transition-state theory on r2SCAN+rVV10 run on clean (100)-oriented TiN surface, tricarbonyl(cycloheptatriene)molybdenum adsorbed on a full inhibitor layer of butanal (bound by butanal → C4H7O* + ½ H2; 5.6 per nm²), 1.78 nm² slab cell, gas phase at 10 Pa (remark: not checked against measurements; its electronic state is in doubt; with estimated vibrations) finished: log10 θ_mol,eq (fractional, non-reactive) at 250 °C = -9.0